First-principles data

Ba3YRu2O9 in P63/mmc, (0001) surface, ending in half a plane of Y over 3 O, from the bulk band edges; HSE06; ionization potential: 2.69 eV
monoclinic MgSn2F6 (011) in P21/c, #14, top layer F, then F and Sn, from the bulk band edges; HSE06; ionization potential: 6.81 eV
monoclinic Pb2CdO2Cl2 (110) in C2/m, #12, top layer Cl, then PbO, from the bulk band edges; HSE06; ionization potential: 6.97 eV
orthorhombic Sr2DyCu2GaO7 (310) in Ima2, #46, top layer Cu, then Ga, from the bulk band edges; r2SCAN (remark: 4f levels left out); ionization potential: 4.37 eV
orthorhombic calcium thiogallate (001) in Fddd, #70, top layer a half layer of Ca, then S, Ga2S2, S, Ca and S, from the bulk band edges; HSE06; ionization potential: 5.36 eV
rocksalt chromium nitride (111) in Fm-3m, #225, top layer a half layer of Cr, then N, from the bulk band edges; r2SCAN; ionization potential: 4.23 eV
Sr4ZrTi3O12 in P4/mmm, (100) surface, ending in Sr4O4 over ZrTi3O8, from the bulk band edges; HSE06; ionization potential: 4.70 eV
tetragonal Ba2NiF6 (001) in I4/mmm, #139, top layer F, then Ba, from the bulk band edges; r2SCAN+U; ionization potential: 6.72 eV
monoclinic Y2Ag3BiS6 (20-1) in C2/m, #12, top layer a half layer of Ag, then Ag and 3 S, from the bulk band edges; r2SCAN; ionization potential: 4.60 eV
tetragonal BeZnGe2As4 (001) in I-4, #82, top layer a half layer of ZnGe, then 2 As, from the bulk band edges; HSE06; ionization potential: 4.58 eV
SnGeTe2 in Pnma, (100) surface, ending in half a plane of Te over Ge, Sn, half a plane of Te, 2 Te, Sn, Ge, Ge, Sn, 2 Te and 2 Te, from the bulk band edges; HSE06; ionization potential: 4.90 eV
orthorhombic AgTeO2(NO3) in Pbcn, #60, (100) slab, top layer O, then O and AgTeON, from the bulk band edges; HSE06; ionization potential: 7.63 eV
α-bismuth tantalate (100), top layer 2 O, then TaO2, from the bulk band edges; HSE06; ionization potential: 7.10 eV
Na2TiCl4 in Pbam, (011) surface, ending in NaCl over Cl, from the bulk band edges; r2SCAN+U; ionization potential: 4.42 eV
rhombohedral Zr2Ru3Sb2 (10-11) in R3m, #160, top layer a half layer of Sb, then Zr, from the bulk band edges; r2SCAN; ionization potential: 3.61 eV
Bi2O2Se in C2/c, (100) surface, ending in Bi over O, from the bulk band edges; HSE06; ionization potential: 4.67 eV [experiment: Bi2O2Se (I4/mmm): ionisation energy 5.1 eV (n-type, valence band level)]